Computed values

At the r2SCAN level, a (10-17)-oriented surface of Dy1 O2 Rb1 in No. 166 shows a surface energy per unit area of 0.66 J m⁻². At the r2SCAN level, a (100)-oriented surface of Mo1 Ni8 in No. 139 shows a surface energy per unit area of 2.48 J m⁻². According to r²SCAN+D4, a (101)-oriented surface of silicon monoselenide in No. 62 has a surface energy per unit area of 0.17 J m⁻². According to r²SCAN+rVV10, a (100)-oriented surface of Al1 Rb6 Sb3 in No. 11 has a surface energy per unit area of 0.31 J m⁻². At the r2SCAN level, the (11-20) surface of HoBiO3 in R3c (remark: perhaps lowered by a distortion) shows a surface energy per unit area of 0.93 J m⁻². According to r2SCAN, a (10-1)-oriented surface of La3 Nb8 O24 in No. 12 has a surface energy per unit area of 1.04 J m⁻². According to r2SCAN, the (111) surface of Sr2MgGe2O7 in P-421m has a surface energy per unit area of 1.06 J m⁻². According to r²SCAN+rVV10, a (100)-oriented surface of ordered Ga0.75Al0.25P in No. 215 has a surface energy per unit area of 1.38 J m⁻².